Simulation summary

HSE06 on r2SCAN+rVV10 geometries run on 5-layer stack of WS2 in AbA BcB CbC BcB CaC stacking, site letters run upward through the stack, cations lowercase and anions uppercase (remark: not checked against measurements) finished: CBM at K vs. vacuum (top surface) = -3.897 eV, layer-resolved CBM weight (layer 1, numbered bottom to top) = 100 %, layer-resolved CBM weight (layer 2, numbered bottom to top) = 0.00 %, layer-resolved CBM weight (layer 3, numbered bottom to top) = 0.00 %, layer-resolved CBM weight (layer 4, numbered bottom to top) = 0.00 %, layer-resolved CBM weight (layer 5, numbered bottom to top) = 0.00 %
rev-vdW-DF2 with spin-orbit coupling run on 5-layer-thick MoS2 film stacked AbA-BaB-AcA-BaB-AbA, site letters run upward through the stack, cations lowercase and anions uppercase (remark: not checked against measurements) finished: CBM at 0.53 of Γ→K vs. vacuum (top surface) = -4.586 eV, layer-resolved CBM weight (layer 1, numbered bottom to top) = 10 %, layer-resolved CBM weight (layer 2, numbered bottom to top) = 28 %, layer-resolved CBM weight (layer 3, numbered bottom to top) = 23 %, layer-resolved CBM weight (layer 4, numbered bottom to top) = 28 %, layer-resolved CBM weight (layer 5, numbered bottom to top) = 10 %
rev-vdW-DF2 with spin-orbit coupling run on a 5-layer stack of WSe2 in AbA BaB AcA BaB AbA stacking, sites lettered from the bottom, anions in capitals (remark: not checked against measurements) finished: CBM at 0.56 of Γ→K vs. vacuum (top surface) = -4.096 eV, layer-resolved CBM weight (layer 1, numbered bottom to top) = 7 %, layer-resolved CBM weight (layer 2, numbered bottom to top) = 29 %, layer-resolved CBM weight (layer 3, numbered bottom to top) = 28 %, layer-resolved CBM weight (layer 4, numbered bottom to top) = 29 %, layer-resolved CBM weight (layer 5, numbered bottom to top) = 7 %
rev-vdW-DF2 with spin-orbit coupling run on 5-layer stack of BN in Ab Bc Cb Bc Cb stacking, site letters run upward through the stack, cations lowercase and anions uppercase (remark: not checked against measurements) finished: E_CBM at M w.r.t. the vacuum above the top surface = -1.820 eV, layer-resolved CBM weight (layer 1, numbered bottom to top) = 5 %, layer-resolved CBM weight (layer 2, numbered bottom to top) = 22 %, layer-resolved CBM weight (layer 3, numbered bottom to top) = 40 %, layer-resolved CBM weight (layer 4, numbered bottom to top) = 26 %, layer-resolved CBM weight (layer 5, numbered bottom to top) = 6 %